Calculated properties

When orthorhombic AgScTi in Cmcm is calculated with DFT-r2SCAN, the quadrupole coupling size (Ti) is 17.6 MHz, the highest NQR line (Ti) is 3.76 MHz, the field gradient Vzz (Ag) is -3.81 ×10²¹ V/m² and the field gradient's asymmetry (Ag) is 0.84.

We ran DFT-r2SCAN on rhombohedral BrF₆Na in R3̄ and found that its quadrupole coupling size (Br) is 1.81 MHz, its highest NQR line (Br) is 0.904 MHz, its field gradient Vzz (F) is 20.4 ×10²¹ V/m² and its field gradient's asymmetry (F) is 0.04.